r2SCAN gives tetragonal MnEuNH$_{2}$ (P4/mmm, #123) a magnetic moment per atom of 0.00 Bohr magnetons per atom.